Computed values

[r2SCAN] B1 Ge2 V5 in I4/mcm: magnetic moment per atom = 0.00 μB/atom